antifluorite dilithium oxide(111) surface, 7.9 Å slab by DFT (PBE) (remark: doubtful: it includes the strain energy of another functional's geometry) -> surface energy γ 0.5 J/m^2
Pt (Fm-3m), (001) surface, 15.7 Å film by WC (remark: doubtful: it includes the strain energy of another functional's geometry) -> surface energy γ 2.1 J/m^2; vs observed: Pt (Fm-3m): mean surface energy = 2.28 J/m² (solid at melting point)
ZrWSi(010) surface (Ima2, no. 46), 9.4 Å slab by PW91 (remark: doubtful: it includes the strain energy of another functional's geometry) -> surface energy γ 2.7 J/m^2
ordered Al0.5In0.5(101) surface (P4/mmm, no. 123), 10.3 Å slab by PET-OMat-S (machine-learned potential) -> surface energy γ 0.3 J/m^2
ordered Sn0.5Ge0.5O2(001) surface (P-42_1m, no. 113), 12.2 Å slab by rigid-ion Morse (force field) -> surface energy γ 2.8 J/m^2
AgCuS2 (P21/c), (010) surface, 4.7 Å film by DFT (PBE) -> surface energy γ 0.4 J/m^2
titanium monosilicide (TiSi) (Cmmm, no. 65), (010) face, 16.5 Å slab by DFT (PBEsol) -> surface energy γ 1.4 J/m^2
LiMg2Sn(010) surface (Cm, no. 8), 6.7 Å slab by DFT (PBE) (remark: doubtful: it includes the strain energy of another functional's geometry) -> surface energy γ 0.4 J/m^2
wurtzite cadmium(II) sulfide(11-20) surface, 6.2 Å slab by PBEsol+D3 -> surface energy γ 0.7 J/m^2
ordered MgSn0.5Si0.5N2(100) surface (I-4, no. 82), 11.8 Å slab by DFT-LDA (remark: doubtful: it includes the strain energy of another functional's geometry) -> surface energy γ 3.1 J/m^2
lithium gallium ditelluride (LiGaTe2) (R3m, no. 160), (11-20) face, 19.8 Å slab by SevenNet-l3i5 (machine-learned potential) -> surface energy γ 0.1 J/m^2
HfNbCN(11-20) surface (R3m, no. 160), 8.0 Å slab by r2SCAN meta-GGA (remark: doubtful: it includes the strain energy of another functional's geometry) -> surface energy γ 3.1 J/m^2
rosiaite-type strontium metaantimonate(11-20) surface, 5.4 Å slab by DFT (PBE) -> surface energy γ 0.9 J/m^2
ordered In0.5Al0.5Bi(010) surface (Amm2, no. 38), 6.0 Å slab by PBE+D3(BJ) (remark: doubtful: it includes the strain energy of another functional's geometry) -> surface energy γ 0.5 J/m^2
hexagonal lanthanum(III) oxide(001) surface, 6.0 Å slab by vdW-DF-cx (remark: doubtful: it includes the strain energy of another functional's geometry) -> surface energy γ 1.0 J/m^2
HfMo(010) surface (Cmmm, no. 65), 12.3 Å slab by optB86b-vdW (remark: doubtful: it includes the strain energy of another functional's geometry) -> surface energy γ 1.9 J/m^2
SnSeTe(11-20) surface (P3m1, no. 156), 10.3 Å slab by PET-OMAD-S (machine-learned potential) -> surface energy γ 0.4 J/m^2
CrB-type NbB (Cmcm), (001) surface, 6.3 Å film by r2SCAN meta-GGA -> surface energy γ 3.3 J/m^2
bcc indium metal(110) surface, 7.9 Å slab by r2SCAN meta-GGA -> surface energy γ 0.3 J/m^2; vs observed: In (I4/mmm): mean surface energy = 0.674 J/m² (high temperature, near melting point)
Sr2PbO4-type dicadmium stannate(010) surface, 5.0 Å slab by PET-OMAD-S (machine-learned potential) -> surface energy γ 0.9 J/m^2
ZrO2 (Pca21), (100) surface, 5.3 Å film by RPBE (remark: doubtful: it includes the strain energy of another functional's geometry) -> surface energy γ 0.7 J/m^2; vs observed: ZrO2 (amorphous): mean surface energy = 0.7 J/m² (surface enthalpy, derived from experimental data)
InAl2(10-10) surface (P-3m1, no. 164), 8.0 Å slab by DFT (PBE) -> surface energy γ 0.5 J/m^2
ordered InP0.6As0.4(11-20) surface (R3m, no. 160), 8.4 Å slab by PBEsol+D3(BJ) (remark: doubtful: it includes the strain energy of another functional's geometry) -> surface energy γ 0.9 J/m^2
PbSnO2(110) surface (Imma, no. 74), 3.9 Å slab by DFT (PBE) -> surface energy γ 0.3 J/m^2
rock-salt indium mononitride(001) surface, 11.6 Å slab by rev-vdW-DF2 (remark: doubtful: it includes the strain energy of another functional's geometry) -> surface energy γ 0.9 J/m^2
ordered Mg2Si0.5Ge0.5(101) surface (P4/mmm, no. 123), 10.9 Å slab by r2SCAN meta-GGA -> surface energy γ 0.7 J/m^2
HfZr2N3 (I4/mmm), (001) surface, 13.7 Å film by DFT (PBE) -> surface energy γ 1.5 J/m^2
Hf2CN (Pmmn), (010) surface, 9.2 Å film by DFT (PBEsol) (remark: doubtful: it includes the strain energy of another functional's geometry) -> surface energy γ 1.8 J/m^2
C38-type manganese aluminum germanide(100) surface, 5.8 Å slab by DFT (PBEsol) -> surface energy γ 1.7 J/m^2
L10 PtZn (P4/mmm), (110) surface, 10.2 Å film by DFT (PBE) -> surface energy γ 1.5 J/m^2
mercury(II) telluride (HgTe) (F-43m, no. 216), (110) face, 7.0 Å slab by SevenNet-0 (machine-learned potential) -> surface energy γ 0.1 J/m^2
Mg2SSe (P4/mmm), (110) surface, 5.3 Å film by SevenNet-l3i5 (machine-learned potential) -> surface energy γ 0.3 J/m^2